First-principles data

Calculations on Zr substituting for Nb in Nb2Cu3Al [P63/mmc] (1 in 12) with DFT-HSE06 yield a substitution energy E<sub>sub</sub> of -0.43 eV. With MS1, we obtain for a Zr dopant on a Pd site in orthorhombic palladium diselenide (1 in 8) (remark: doubtful: it includes the strain energy of another functional's geometry) a substitution energy E<sub>sub</sub> of -1.63 eV. Calculations on O substituting for F (site 4 of 6) in MgBi2F12 [P-1] (1 in 24) with rVV10 yield a substitution energy E<sub>sub</sub> of 3.33 eV. Calculations on Ti substituting for Sc in ScPt2Si2 [P4/nmm] (1 in 8) with DFT-r2SCAN yield a substitution energy E<sub>sub</sub> of 1.26 eV. Calculations on a Ti dopant on a Zr site in Zr<sub>2</sub>ZnGa<sub>3</sub> [R-3m, No. 166] (1 in 8) with DFT-PBEsol yield a substitution energy E<sub>sub</sub> of 0.62 eV. Calculations on a Zr dopant on a Hf site (7-fold site) in Hf<sub>5</sub>AgSn<sub>3</sub> [P6<sub>3</sub>/mcm, No. 193] (1 in 20) with PET-OMat-S (machine-learned potential) yield a substitution energy E<sub>sub</sub> of -0.34 eV. With DFT-r2SCAN, we obtain for an As dopant on a Sn site in Sc<sub>3</sub>RuCo<sub>2</sub>Sn<sub>3</sub> [P-62m, No. 189] (1 in 9) a substitution energy E<sub>sub</sub> of -0.92 eV. Calculations on a Zr dopant on a Hf site (15-fold site) in Hf<sub>3</sub>Se [Cmcm, No. 63] (1 in 18) with DFT-r2SCAN yield a substitution energy E<sub>sub</sub> of -0.25 eV.